Simulation summary

Calculations on rhombohedral Cd<sub>4</sub>SSe<sub>2</sub>Te in R3m (+2% equibiaxial strain in (10-10)) with HSE06 yield a cell volume per atom of 30 Å³/atom.
With LDA, we obtain for hexagonal YRu in P6<sub>3</sub>/mmc an enthalpy of formation of -0.2 eV atom⁻¹.
Calculations on In2B5P3As4 in R3m with PET-OMAD-S (machine-learned potential) (remark: without LO-TO splitting) yield a highest Γ-point phonon frequency of 758 cm^-1.
Calculations on tetragonal MnZnCo<sub>2</sub>Se<sub>4</sub> in P-42m with r2SCAN (remark: doubtful: the cells may be in different spin or electronic states, so their differences needn't come from the stated change) yield a magnetic moment of 1.4 μB per atom.
Calculations on cubic Cu<sub>3</sub>N with PBEsol+U yield a wavenumber of the lowest-lying optical phonon at the Brillouin zone centre (negative if imaginary) of 99.24 cm^-1.
Calculations on tetragonal InGa<sub>2</sub>AlSb<sub>4</sub> in I-4 (+1% strain applied along the [110] axis) with r2SCAN yield a cell volume per atom of 31 Å³/atom.
Calculations on monoclinic Ca<sub>6</sub>SeTe<sub>2</sub>S<sub>3</sub> in C2 with HSE06 yield a density of 3.472 g/cc, a ⟨d<sub>NN</sub>⟩ of 2.884 angstrom, a lattice parameter a of 7.346 angstrom, a lattice constant b of 12.68 angstrom, a c-axis lattice parameter of 7.343 angstrom and a β angle of the conventional unit cell of 110.3 deg.
With SevenNet-0 (machine-learned potential), we obtain for tetragonal IrRhPt<sub>10</sub> in I4/mmm (under an applied pressure of 4.5 GPa) a wavenumber of the lowest-lying optical phonon at the Brillouin zone centre (negative if imaginary) of 44.26 cm^-1.
With LDA, we obtain for monoclinic ordered MgBr<sub>0.5</sub>I<sub>1.5</sub> in Pm a cell volume per atom of 31 Å³/atom.
Calculations on monoclinic Cu<sub>2</sub>NiSiO<sub>4</sub> in P2/m (+1.6% strain applied along the [001] axis) with HSE06 yield a wavenumber of the lowest-lying optical phonon at the Brillouin zone centre (negative if imaginary) of 108.5 cm^-1.
Calculations on triclinic CdGa<sub>2</sub>S<sub>3</sub>Se in P1 with HSE06 yield a cell volume per atom of 24 Å³/atom.
Calculations on trigonal Rh<sub>3</sub>Ag<sub>2</sub>Sb in P-3m1 (+1.2% equibiaxial strain in (0001)) with PET-OMAD-S (machine-learned potential) (remark: without LO-TO splitting) yield a highest Γ-point phonon frequency of 221 cm^-1.
With r²SCAN+D3(BJ), we obtain for monoclinic ZrTe<sub>2</sub>S<sub>6</sub> in C2/m a cell volume per atom of 24 Å³/atom.
With PBEsol, we obtain for orthorhombic Cs<sub>3</sub>TaO<sub>2</sub>S<sub>2</sub> in Imm2 an ε<sub>s</sub> of 7.
Calculations on tetragonal Ti<sub>2</sub>W<sub>2</sub>N<sub>3</sub> in I4/mmm with HSE06 yield a D(E) averaged from about 0.2 eV below to about 0.2 eV above E<sub>F</sub> of 0.269 states/eV per atom, a Voigt–Reuss–Hill shear modulus of 209.8 GPa, a Young's modulus E in the Hill approximation of 523.3 GPa, a single-crystal elastic constant C11 of 716.7 GPa, a single-crystal elastic constant C12 of 121.5 GPa and a single-crystal elastic constant C13 of 161.3 GPa.
With HSE06, we obtain for NiAs-type SnCu (under +3% shear between [0001] and [11-20]) (remark: without LO-TO splitting) a highest Γ-point phonon frequency of 225 cm^-1.
With PBEsol, we obtain for hexagonal ordered Mo<sub>0.5</sub>W<sub>0.5</sub>N in P-6m2 an enthalpy of formation of -0.1 eV atom⁻¹.
Experiment gives unstrained CrCo2Al (Fm-3m) a saturation moment per atom of 0.325 μB (approximate value, sample possibly site-disordered). Calculations on full-Heusler CrCo<sub>2</sub>Al (+2% biaxial strain in (001), no Poisson relaxation) with LDA yield a magnetic moment of 0.8 μB per atom.
In the lab, Ga0.5In0.5Sb (alloy, F-43m) shows a thermal conductivity of 0.053 W/(cm K), or 5.3 W/(m K) (polycrystal, 300 K). With r2SCAN, we obtain for InGaSb2 in P-4m2 (4 + 4 superlattice) a κ<sub>l</sub>,avg (300 K) of 10.52 W m-1 K-1, a lattice contribution to the thermal conductivity normal to the c axis at room temperature of 11.99 W m-1 K-1, a κ<sub>L</sub>,c(300 K) of 7.586 W m-1 K-1 and an average lattice thermal conductivity of the isotopically pure crystal at room temperature of 10.62 W m-1 K-1.
Calculations on tetragonal La<sub>5</sub>LiS<sub>8</sub> in I-4 with r2SCAN yield an electron effective mass of 0.71 m_0.
Calculations on trigonal Dy<sub>2</sub>CN<sub>2</sub>O<sub>2</sub> in P-3m1 (constrained to the La<sub>2</sub>CN<sub>2</sub>O<sub>2</sub> lattice) with PBEsol yield a ⟨d<sub>NN</sub>⟩ of 1.814 angstrom and a ⟨d⟩ from the Dy site to its 7 NNs of 2.508 angstrom.
With PBEsol, we obtain for cubic InSn in Pm-3m a cell volume per atom of 26 Å³/atom.
Calculations on orthorhombic Mn<sub>3</sub>Mo in Immm with r2SCAN (remark: doubtful) yield a magnetic moment of 2.1 μB per atom.
Experiment gives unstrained ScSi (Cmcm) a band gap of 0 eV (metallic, no gap). With WC, we obtain for CrB-type ScSi in Cmcm (-2% strain applied along the [010] axis) a calculated band gap E<sub>g</sub> of 0.0 eV.